We ran DFT (PBEsol) on a Pt_Ga center in Ga₂Se₂Te (I4₁md) (1 in 16) and found that its substitution energy is 2.2 eV. When a Sb_Ge center in Al₂Cu₉Ge (P4/mmm) (1 in 4) is calculated with r²SCAN+rVV10, the density of states within about 0.4 eV of the Fermi level is 0.287 states/eV per atom. We ran DFT (PBEsol) on a GeMnY(001) slab (P4/nmm) (14.3 Å film) and found that its mean distance to the nearest neighbour is 2.613 Å, its distance between the film's outermost nuclei is 11.69 Å and its shortest distance between two atoms is 2.471 Å. When a CGaMnMo(112̄0) slab (P3̄m1) (5.9 Å film) is calculated with HSE12, the density of states within about 0.2 eV of the Fermi level is 0.239 states/eV per atom, the spin polarisation near the Fermi level is -2.00 % and the largest spin moment on one atom is 3.636 μB.